First-principles data

FeIr9Cu2 in #123; DFT-PBEsol (remark: doubtful); net magnetic moment 0.22 μB/atom
C12H36Cl12O6S6Tc3 in #2, under an applied pressure of 3 GPa; DFT (LDA); net magnetic moment 0.12 μB/atom
MoCo2Pt in #139, under an applied pressure of 10 GPa; DFT-PBEsol; net magnetic moment 0.00 μB/atom
BaEr2PdO5 in #71; PBEsol+SOC; net magnetic moment 0.49 μB/atom
UAl2 in #227; DFT-PBEsol; net magnetic moment 0.74 μB/atom
MnSe in P63/mmc; DFT (LDA); net magnetic moment 0.00 μB/atom
NiFe8Pt in #65; DFT-PBEsol; net magnetic moment 1.94 μB/atom
FeS6F2 in #2, spins antiparallel between neighbouring (001) planes; r2SCAN+rVV10; net magnetic moment 0.00 μB/atom
TiMoTaO6 in P-31c; TASK; net magnetic moment 0.33 μB/atom
PuGaSn in #191; PBEsol+SOC; net magnetic moment 1.71 μB/atom
Co3Sn2AgIn2 in #160, with the lattice vectors of Co3Ni2AgIn2; DFT-PBEsol; net magnetic moment 0.08 μB/atom
FeCo3Pd in P-1; MS-B86bl; net magnetic moment 1.70 μB/atom